Simulation summary

beta-SV3 / r2SCAN / highest phonon frequency: 459 cm-1 / mean phonon frequency: 262 cm-1 / Debye temperature of the mean phonon frequency: 502 K / widest phonon gap: 21 cm-1 / zero point energy: 48.7 meV/atom / isochoric specific heat at 298 K: 0.468 J/(g K)
AgIn3P2Te2 (P-4m2) / r2SCAN+rVV10 / highest phonon frequency: 330 cm-1 / highest longitudinal phonon frequency at gamma: 316 cm-1 / mean phonon frequency: 153 cm-1 / Debye temperature of the mean phonon frequency: 293 K / widest phonon gap: 98 cm-1 / zero point energy: 28.4 meV/atom
CaFeOSe (Pnma) / r2SCAN / highest phonon frequency: 613 cm-1 / highest longitudinal phonon frequency at gamma: 613 cm-1 / mean phonon frequency: 229 cm-1 / Debye temperature of the mean phonon frequency: 439 K / widest phonon gap: 48 cm-1 / zero point energy: 42.5 meV/atom
Li7NbO6 (R3) / r2SCAN / highest phonon frequency: 798 cm-1 / highest longitudinal phonon frequency at gamma: 798 cm-1 / mean phonon frequency: 415 cm-1 / Debye temperature of the mean phonon frequency: 797 K / widest phonon gap: 39 cm-1 / zero point energy: 77.2 meV/atom
AlGa2O6Sc (C2/c) / r2SCAN / highest phonon frequency: 816 cm-1 / highest longitudinal phonon frequency at gamma: 816 cm-1 / mean phonon frequency: 411 cm-1 / Debye temperature of the mean phonon frequency: 789 K / widest phonon gap: 0 cm-1 / zero point energy: 76.5 meV/atom
CoLa3O6 (Cmc2_1) / r2SCAN+U / highest phonon frequency: 643 cm-1 / highest longitudinal phonon frequency at gamma: 643 cm-1 / mean phonon frequency: 280 cm-1 / Debye temperature of the mean phonon frequency: 537 K / widest phonon gap: 17 cm-1 / zero point energy: 52.1 meV/atom
AuGaTe4Zn2 (I-42m) / r2SCAN+rVV10 / highest phonon frequency: 220 cm-1 / highest longitudinal phonon frequency at gamma: 220 cm-1 / mean phonon frequency: 121 cm-1 / Debye temperature of the mean phonon frequency: 233 K / widest phonon gap: 18 cm-1 / zero point energy: 22.6 meV/atom
AlFeLa2O6 (R-3) / r2SCAN+U / highest phonon frequency: 733 cm-1 / mean phonon frequency: 338 cm-1 / Debye temperature of the mean phonon frequency: 647 K / widest phonon gap: 37 cm-1 / zero point energy: 62.8 meV/atom / isochoric specific heat at 298 K: 0.428 J/(g K)